Computed values

Task: estimate the HSE result for O interstitial near the SiO2/Si3N4 interface (within amorphous SiO2, 3.0 Å off interface 1, attached to 2 Si in charge state q = 0, to 2 Si in charge state q = -2) (remark: one site in one model; the defect moves or rebonds away from this site; not converged with the cell's size; its depth differs with its charge; this method missed its lab check).
Answer: effective correlation energy U (charge -1) -0.12 eV